Computed values

| compound | space group | experiment | method | formation energy from the elements [eV atom⁻¹] |
|---|---|---|---|---|
| Tl3BaCdTa3O14 | R-3m | - | r2SCAN+rVV10 | -2.3 |
| orthorhombic germanium(II) selenide | - | formation enthalpy -50.3 kJ/mol (298.15 K) | vdW-DF3-opt2 | -0.2 |
| TlGeTa2Te2 | P63/mmc | - | r2SCAN+rVV10 | -0.2 |
| CsAlGeO4 | P21 | - | r²SCAN | -2.5 |